Simulation summary

When an O atom (neighbours Zn at 1.95 Å (which has 4 O), Zn at 1.97 Å (4 O), In at 2.12 Å (6 O), In at 2.37 Å (6 O); 2.49 Å from the defect) at interstitial H (charge 0; as H on metal; nearest metals Zn at 1.8 Å, In at 2.4 Å, Zn at 2.6 Å, In at 2.7 Å and Zn at 2.8 Å) in InGaZnO4 in a low-density amorphous state at 5.24 g/cm³ is calculated with LAK on r²SCAN geometries (remark: a learned potential made the glass; the structure isn't a minimum in HSE06; this form is never the stable one in HSE06), the net s spin on the atom (in its PAW sphere) is 0.004 electrons and the net p spin on the atom (in its PAW sphere) is 0.097 electrons.
When a Ga atom (neighbours O at 1.84, 1.88, 1.89 and 1.98 Å; nearest metal Ga at 2.89 Å; 1.8 Å from the defect) at an O vacancy (charge +1; the missing O was bonded to 3 Ga; nearest metals Ga at 1.8 Å, Ga at 1.9 Å, Ga at 2.5 Å, Zn at 3.1 Å and Ga at 3.4 Å) in amorphous gallium-zinc oxide (5:1 Ga:Zn) is calculated with LAK on r²SCAN geometries (remark: a learned potential made the glass; this form is never the stable one in HSE06), the net s spin on the atom (in its PAW sphere) is 0.025 electrons, the net p spin on the atom (in its PAW sphere) is 0.027 electrons and the net d spin on the atom (in its PAW sphere) is 0.010 electrons.